BLYP predicts that Zr₂CrPt (space group #65) has a net moment of 0.1 μB per atom.